saddle-point geometry for N migrating into the stepped Ir(211) surface, the most weakly bound atom of an adsorbed layer of 9.6 N atoms/nm² (7 per cell), with the others left on the surface, between its most stable site on the surface and that up to 2.15 Å deep
functional: rev-vdW-DF2
height of N above the clean surface's top atoms: -0.82 Å
distance from N to the nearest Ir: 1.96 Å
distance from N to the nearest other N of the layer: 2.73 Å
Bader charge of N: -0.77 e

the gas-phase ion-pair formation e⁻ + Si(OH)2(OEt)2 → Si(OH)(OEt)2⁺ + OH⁻ + e⁻
functional: CCSD(T)//ωB97X-D3(BJ)
remark: not checked against measurements
thermochemical threshold energy at 0 K: 10.20 eV

amorphous indium-zinc oxide (1:5 In:Zn), O atom (neighbours Zn at 1.94 Å (which has 3 O), Zn at 1.98 Å (4 O), Zn at 2.05 Å (4 O), Zn at 2.25 Å (3 O); 2.91 Å from the defect) at an O vacancy (charge 0; the missing O was bonded to 1 In and 3 Zn; nearest metals Zn at 1.5 Å, Zn at 2.0 Å, Zn at 2.4 Å, In at 2.5 Å and Zn at 3.1 Å), 1 eV broadening, energy scale calibrated to ZnO's measured peak
functional: r2SCAN with half a core hole
remark: not checked against measurements; a learned potential made the glass
peak cross-section of the O K-edge absorption (1st of 2 peaks): 0.94 Mb
peak cross-section of the O K-edge absorption (2nd of 2 peaks): 1.46 Mb

Ge, Mn_i, at the measured lattice, charge +1, spin 2, about C3v symmetry, nucleus: Ge with 4 Ge at 2.45 to 2.53 Å and 1 Mn at 2.46 Å, 2.46 Å from the atom with the most spin
functional: PBEsol on HSE06 geometries
net spin on the atom (in its Voronoi cell): 0.031 electrons

a shorted capacitor of polar (Pca21) HfO2 (001) between W(110) electrodes, 8 cation planes thick, bcc W strained to fit the film, abrupt single-domain model, polarization counted from cubic fluorite, with 1/2 O removed and 1/2 N added for each outermost cation at its top interface, polarized away from the top interface
functional: r2SCAN+rVV10
remark: not checked against measurements
out-of-plane polarization in the film's middle as a share of the bulk's: 108 %

gas-phase proton-transfer reaction Si(CH3)4 + PH3 → CH3Si(CH3)2PH2 + CH4
functional: ωB97X-D3(BJ)
Si-P distance (new bond in the first product): 2.25 Å
Si-P Mayer bond order (new bond in the first product): 1.04
Hirshfeld charge on the Si in the first product: 0.33 e
H-C distance (new bond in the second product): 1.10 Å
H-C Mayer bond order (new bond in the second product): 1.00

amorphous oxide with a metal composition of In:Ga:Zn = 4:1:1, O atom (bonded to 3 In; to 4 In without the defect; 2.60 Å from the defect) at an O vacancy (charge +2; the missing O was bonded to 4 In; nearest metals In at 2.2 Å, In at 2.4 Å, In at 2.5 Å, In at 2.7 Å and In at 3.6 Å)
functional: DFT-r2SCAN
remark: not checked against measurements; a learned potential made the glass; without the cell's charged background, about 0.2 eV higher per unit of positive charge; with the core hole its sign may differ
initial-state O 1s binding-energy shift (relative to its element's mean in the defect-free film): 0.44 eV
initial-state O 1s binding-energy shift (relative to the same atom without the defect): 0.34 eV

C1 Si1 (space group P63mc, hexagonal), wurtzite structure, in shear on (10-10) along [-12-10], other stresses relaxed
functional: RPBE
remark: not checked against measurements
engineering shear strain at the peak stress: 28 %

Al(CH3)Cl2(ads) → AlCl2(ads) + CH3(ads) on Al-terminated ZrAl3-type ZrAl3(110)
functional: r2SCAN+rVV10//rev-vdW-DF2
remark: the same calculation in rev-vdW-DF2 missed its lab check; the top lies below the separated reactants or products
activation barrier from the adsorbed reactant: 0.30 eV
energy of the transition state relative to the gas-phase reactant: -1.74 eV

C_i near the SiO2/4H-SiC(0001) and (000-1) interfaces (structure model 3), 5.4 Å into the 4H-SiC from interface 2, the C face, (000-1), of 4H-SiC against SiO2, bonded to 1 C + 2 Si at charge +2, bonded to 4 Si at charge -2
functional: DFT-HSE06
remark: one site in one model; this method missed its lab check
isotropic C-13 hyperfine coupling of the atom with the most spin (charge state +1): 29.7 MHz

Hf1 O2 (space group Pca21, orthorhombic), N_O, charge +3, at a 3-fold site of O, C1 symmetry, local vibrational mode: the 2nd highest of 2, an asymmetric O-N-Hf stretch
functional: DFT-r2SCAN
remark: its lab check passed, but had no case like this; may lie within the host's longitudinal optical band
isotope shift of the harmonic wavenumber (¹⁵N in place of ¹⁴N at the defect's N): -16.5 cm-1
isotope shift of the harmonic wavenumber (¹⁸O in place of ¹⁶O at an O 1.46 Å from the defect's N): -12.1 cm-1

bromine-doped cubic-phase ZnS (F-43m) (Br on 3.12% of S sites, 8.0×10²⁰ Br atoms per cm³), periodic array of neutral dopants, at the undoped r2SCAN lattice, no spin-orbit coupling
functional: DFT-r2SCAN
remark: the same calculation in HSE06 missed its lab check
rise of the absorption edge (undoped host with as many electrons in rigid bands): 1.116 eV
optical effective mass (undoped host with as many electrons in rigid bands): 0.455 m_e
unscreened plasma energy (undoped host with as many electrons in rigid bands): 1.56 eV